DFT results

Compound; Space group; Case; Theory; Remark; Result; observed
cordylite (NaBaCe₂C₄O₁₂F); -; -; r²SCAN+U; the magnetic order is undecided; "largest atomic moment 0.94 μB; magnetisation 0.09 T; lead of parallel spins over the best other order 0.0 meV per magnetic atom"; -
CuK₂P; Cmcm; -; HSE; -; calculated least direct gap 1.99 eV; -
CuCsSe₂; P2₁/c; -; HSE; -; calculated least direct gap 1.88 eV; -
W2Tc3Al; P4/mmm; -; r²SCAN; -; volume 14.8 Å³ per atom; -
Ag3SbS4; Pmn21; (010) surface; r²SCAN+rVV10; -; ionization potential 5.80 eV; -
V₂Ho₂C₃; C2/m; -; Meep, on r²SCAN; -; "contrast of the mask's dense lines 95.3 %; mask's difference in best focus between two pitches 7.2 nm"; -
IrFe₈; I4/mmm; (100)-oriented surface; r²SCAN; -; work function 3.71 eV; -
spinel CoCr2O4; Fd-3m; -; HSE; -; "free path beyond which half of the heat is carried at 300 K by the Boltzmann equation in HSE06 209.6 nm; share of the heat-carrying phonons' scattering that is by four-phonon collisions at 300 K by the Boltzmann equation in HSE06 3.2 %"; -
Sc₄GeS₃; I4/mmm; -; r²SCAN; -; "resistivity at 300 K of a square wire 8 nm wide in r2SCAN, with any correction for spin-orbit coupling 35.4 μΩ cm; Drude lifetime of the electrons at 300 K in r2SCAN, with any correction for spin-orbit coupling 10.6 fs; phonon-limited resistivity at 77 K by Ziman's formula 2.43 μΩ cm; plasma energy in r2SCAN, with any correction for spin-orbit coupling 4.59 eV; rise of the phonon-limited resistivity with temperature at 300 K in r2SCAN, with any correction for spin-orbit coupling 0.383 % per K; ratio of the highest to the lowest resistivity by direction in r2SCAN, with any correction for spin-orbit coupling 1.03"; -
Th₅As₄Te; C2/m; -; G0W0@r²SCAN; -; "lifetime of electrons at 2 eV by G0W0 5.8 fs; inelastic mean free path of electrons at 2 eV by G0W0 0.4 nm; inelastic mean free path of electrons at 5 eV by G0W0 0.3 nm; lifetime of holes at 2 eV by G0W0 9.4 fs; inelastic mean free path of holes at 2 eV by G0W0 3.0 nm"; -
Tl₆IO₁₂; R-3; -; r²SCAN; -; resistivity at 300 K of a square wire 8 nm wide in r2SCAN 77.8 μΩ cm; -
NiGe; P213; -; r²SCAN; -; "density 8.55 g/cm³; cohesive energy 4.35 eV/atom; states at Fermi level 0.244 per eV per atom"; -
orthorhombic Y₃Ge₅; -; (011)-oriented surface; r²SCAN; -; surface energy 0.92 J/m²; -
InV2Cl6; P-31m; (10-13) surface; r²SCAN; -; surface energy 0.17 J/m²; -
LiSnP; R-3m; -; r²SCAN; -; volume 20.7 Å³ per atom; -
MgCa₂BaSi₂O₈; P-3; -; r²SCAN; -; lattice thermal conductivity in its best direction at 300 K by the Boltzmann equation in r2SCAN 3.67 W/(m K); -
La₅Sb₄Te; Immm; (103)-oriented surface; r²SCAN+rVV10; -; work function 3.41 eV; -
SiPN3; P21; -; r²SCAN with independent particles and HSE06's gap, at 589 nm; -; "birefringence at 589 nm, if that lies below the direct gap 0.108; refractive index at 589 nm, if that lies below the direct gap 1.97"; -
Nb₂TiC₃; C2/m; -; r²SCAN; -; "spread of the superconducting gap over the Fermi surface in r2SCAN, with any correction for spin-orbit coupling 29 %; London penetration depth without defects in r2SCAN, with any correction for spin-orbit coupling 44 nm; coherence length without defects in r2SCAN, with any correction for spin-orbit coupling 66 nm; product of λ and the phonons' mean square energy in r2SCAN, with any correction for spin-orbit coupling 1351 meV²; logarithmic mean energy of the phonons that couple 33.1 meV"; -
X2-Sc₂SiO₅; C2/c; -; Boltzmann equation in r²SCAN; -; "share of the lattice thermal conductivity that is tunnelling between modes at 300 K by the Boltzmann equation in r2SCAN 24.14 %; ratio of the best direction's lattice thermal conductivity to the worst's at 300 K by the Boltzmann equation in r2SCAN 1.22; lattice thermal conductivity in its worst direction at 300 K by the Boltzmann equation in r2SCAN 3.29 W/(m K); mean width of the phonons, as a share of their frequency, in r2SCAN at 300 K 2.7 %; mean lattice thermal conductivity in r2SCAN at 300 K 3.57 W/(m K)"; thermal conductivity 7.5 W/(m K) (monoclinic C2/c, single crystal, 303 K, undoped)
Zr₂Sb; I4/mmm; (001)-oriented surface; r²SCAN; -; work function 3.26 eV; -
In2TeS2; I41md; -; HSE; -; "complexity factor of the holes in HSE06 0.6; hole mass in HSE06, in the lightest direction 1.74 mₑ; hole mass in HSE06, in the heaviest direction 2.95 mₑ; least vertical distance from the holes' band to the next, near its edge, in HSE06 0.14 eV; assured complexity factor of the holes in HSE06 0.6; assured density-of-states mass of the holes in HSE06 1.08 mₑ"; -
MgMn6Sn6; P6/mmm; -; r²SCAN+DMFT at 600 K with a fixed double counting; -; "resistivity's change with a tenth of the assumed scattering rate 1 %; paramagnet's power factor at 600 K by DMFT 0.1 μW/(cm K²); paramagnet's electronic thermal conductivity at 600 K by DMFT 7.1 W/(m K)"; -
CuTiSiAs; P4/nmm; (102)-oriented surface; GGA-PBEsol; -; work function 4.38 eV; -